According to PBEsol ΔSCF on r2SCAN+rVV10 geometries, a surface Ga atom (bonded to 3 N, and to C of the adsorbate; 0.1 Å above the adsorbate-free surface's top heavy atom; one of 2 alike) beside reacted AlEt3 (split into C2H5Al (on Ga and N) and 2 × C2H5 (on Ga)) on clean (10-10)-oriented GaN surface (surface concentration Γ = 1.01 nm⁻²) (remark: its lab check passed, but had no case like this; other products may be lower) has a ΔBE(Ga 2p3/2) vs. the substrate peak of -0.03 eV.

According to HSE06 ΔSCF on r2SCAN+rVV10 geometries, a surface Ga atom (bonded to 3 As, and to O of the adsorbate; 0.3 Å below the adsorbate-free surface's top heavy atom) beside the adsorbed product of the step MeOH → OMe* + H* (MeOH dissociates at a bond to H) on bare GaAs(110) (coverage 0.74 per nm²) (remark: its lab check passed, but had no case like this; the product may have lower forms) has a ΔBE(Ga 2p3/2) vs. the substrate peak of -0.20 eV.

At the r2SCAN ΔSCF on r2SCAN+rVV10 geometries level, a surface Ga atom (bonded to 3 O, and to Cl of the adsorbate; 0.1 Å above the adsorbate-free surface's top heavy atom; Ga-O 1.77 to 1.91 Å, Ga-adsorbate Cl 2.31 Å; one of 2 alike) beside reacted HfCl4 (split into Cl3Hf (on Ga and O) and Cl (on Ga)) on bare β-Ga2O3(010) (coverage 0.73 per nm²) (remark: its lab check passed, but had no case like this; the surface is metastable, as it has a lower form; other products may be lower) shows a ΔBE(Ga 2p3/2) vs. the substrate peak of 0.14 eV, an initial-state component of the Ga 2p3/2 binding energy shift with respect to the substrate line of 0.22 eV and a core-hole screening contribution to the Ga 2p3/2 BE shift relative to the substrate signal of -0.08 eV.

According to HSE06 ΔSCF on r2SCAN+rVV10 geometries, a surface Ga atom (bonded to 3 As, and to O of the adsorbate; 0.6 Å below the adsorbate-free surface's top heavy atom) beside intact adsorbed MoO2Cl2 on bare In0.5Ga0.5As(110) (coverage 0.69 per nm²) (remark: its lab check passed, but had no case like this; the alloy is an ordered stand-in) has a ΔBE(Ga 2p3/2) vs. the substrate peak of -0.01 eV.